Calculations on In substituting for Zn in YZnGe (P63/mmc) (6.25% In) with r²SCAN yield a N(E) within ~0.4 eV of EF of 0.249 states/eV per atom. Calculations on a neutral Pd vacancy (site 2 of 4) in Cr2Pd9Sb (P4/mmm) (24-atom cell) with AM05 yield a N(E) within ~0.4 eV of EF of 0.998 states/eV per atom, a spin polarization near the Fermi level of 49.86 %, a total magnetization of the cell of 12.7 Bohr magnetons and a maximum site-projected spin moment of 3.107 Bohr magnetons. With BLYP, we obtain for tin germanide (SnGe2) (Cm) a N(E) within ~0.4 eV of EF of 0.117 states/eV per atom. Calculations on Sc4C2SbTe (P-6m2) with HSE yield a N(E) within ~0.4 eV of EF of 0.245 states/eV per atom. With DFT-LDA, we obtain for rock salt TaC a N(E) within ~0.4 eV of EF of 0.318 states/eV per atom. With mBEEF, we obtain for neutral V_Ba (13-fold site) in Ba4Ag2Ga intermetallic (R-3m) (calculated in a cell of 28 atoms) a N(E) within ~0.4 eV of EF of 0.820 states/eV per atom. With r²SCAN, we obtain for Zn_Al (site 2 of 5) in La2AgAl7 intermetallic (P-4m2) (1-in-28 replacement) a N(E) within ~0.4 eV of EF of 0.297 states/eV per atom. Calculations on Al_Ge (site 7 of 7) in Pt5Ni3Ge7Si (Pm) (1-in-21 replacement) with rev-vdW-DF2 yield a N(E) within ~0.4 eV of EF of 0.308 states/eV per atom.